First-principles data

Formula & Symmetry & Theory & Enthalpy of mixing ΔH$_{mix}$ from the P3m1 end members BaInSnH and SrInSnH [meV per atom] \\
\hline
Ba$_2$SrIn$_3$Sn$_3$H$_3$ & R3 & DFT-HSE06 & 0.087 \\